wurtzite-type AlN with zinc substituted on 25% and zirconium on 25% of the cation sites, unstressed, one Al24Zn12Zr12N48 SQS, uniform polarity inversion across the flat-layer hexagonal state
functional: r2SCAN
remark: not checked against measurements
switching barrier E_b: 132.8 meV per formula unit
ΔE between final and initial polarization states, E_final − E_initial, with dopants kept on their original sites: -4.4 meV per formula unit
half of the polarisation reversal 2P_s along the c-axis: 108.7 μC/cm2

F–Cs pair (neutral atoms, isolated), lowest state found, referenced to the free atoms
functional: scalar-relativistic PBE0
remark: not checked against measurements
potential energy of interaction with the atoms 0.5 Å apart: 957.5 eV
potential energy of interaction with the atoms 0.6 Å apart: 552.1 eV
potential energy of interaction with the atoms 0.7 Å apart: 340.5 eV
potential energy of interaction with the atoms 0.8 Å apart: 212.0 eV
potential energy of interaction with the atoms 0.9 Å apart: 128.6 eV
potential energy of interaction with the atoms 1 Å apart: 76.95 eV

a-HfO2 surface, F surface density 6.7 nm⁻², ligand transfer F* + SiHCl(CH3)2 → Cl* + SiHF(CH3)2, which hands Cl to a top Hf atom (originally bonded to 5 F and 1 O), 1.19 nm^2 surface supercell
functional: ωB97M-V//r²SCAN+rVV10
remark: r2SCAN+rVV10 missed its lab check on barriers; a higher saddle may lie on the way; one patch of a glass that a learned potential made; the barrier may be largely the molecule's release from another site; the surface is metastable, as it has a lower form
intrinsic barrier from the adsorbed state: 1.07 eV
saddle-point energy relative to the separated reactants: -0.01 eV
backward barrier from the adsorbed product state: 0.81 eV
max_(i<j) (E_j − E_i) along the reaction path, including desorption: 1.07 eV

initially bare monoclinic ZrO2(-111), after replacing 6.8 O per nm² by 2 Cl each, 1.33 nm² cell
functional: HSE06//r²SCAN+rVV10
remark: a rebuilt layer, which a real surface needn't reach
highest occupied state of the slab relative to the vacuum level: -8.60 eV
LUMO level of the slab relative to vacuum: -4.21 eV

an O vacancy near the interface of HfO2/SiO2 on Si0.5Ge0.5(001) strained to Si, 0.3 Å into the Si0.5Ge0.5 from interface 1, the upper (001) face of Si0.5Ge0.5 against SiO2, total charge 0, reaction: Si-Si + H2 → Si-H + H-Si
functional: r²SCAN + harmonic transition-state theory
remark: one path at one site in one model; only H's modes are counted; no tunnelling; not checked against measurements
KIE (k_H/k_D) of the forward reaction at 125 °C: 2.7
KIE (k_H/k_D) of the forward reaction at 400 °C: 2.2
ratio of reverse rate constants for H and D, k_r(H)/k_r(D), at 125 °C: 2.6
ratio of reverse rate constants for H and D, k_r(H)/k_r(D), at 400 °C: 1.9

amorphous Al2O3 with 7.2 OH per nm², reaction O-H* + MoO2Br2 → O-MoOBr2(OH)*, 1.11 nm² cell, gas at 10 Pa
functional: transition-state theory on rev-vdW-DF2//r²SCAN+rVV10
remark: this method missed its lab check on sticking probabilities; includes a surface proton's move; one patch of a glass that a learned potential made; the product can fall back, so it assumes a further step that takes 1 s; the slab has a lower form; with estimated vibrations
log10 of the net rate per site in s⁻¹ at 150 °C, for this reaction in the absence of competing ones: -6.3
log10 of the net rate per site in s⁻¹ at 250 °C, for this reaction in the absence of competing ones: -6.9
log10 of the net rate per site in s⁻¹ at 350 °C, for this reaction in the absence of competing ones: -8.1
log10 of the net rate per site in s⁻¹ at 450 °C, for this reaction in the absence of competing ones: -8.9

reaction Ru(hfac)2* + O* → Ru(hfac)* + CF3C(O)2CHC(CF3)O* on Ru(0001), hfac: hexafluoroacetylacetonate
functional: rev-vdW-DF2
remark: this method puts whole depositions too far uphill
Δ_rE for separately adsorbed species: 1.62 eV

excess K atom in non-crystalline GeO2, charge state +1, averaged over cells
functional: r2SCAN
remark: not checked against measurements; a learned potential made the glass
migration barrier over 10 Å from the lowest-energy site: 0.59 eV